Simulation summary

Al (space group Fm-3m, #225), cleavage along a (111) plane doped with S at Al sites, 3.63 S atoms/nm² (1 per 4 primitive surface cells), charge-neutral supercell, cleaved between atomic layers 2.30 Å apart
functional: PBEsol on rescaled r²SCAN geometries
remark: not checked against measurements
change in unrelaxed cleavage energy per S atom with respect to the pristine crystal: -0.86 eV
maximum traction under rigid separation (estimated at the r2SCAN peak-traction opening): 9.43 GPa
relative shift of the maximum traction from the pure-crystal value, estimated at the opening of maximum traction in r2SCAN: -22.4 %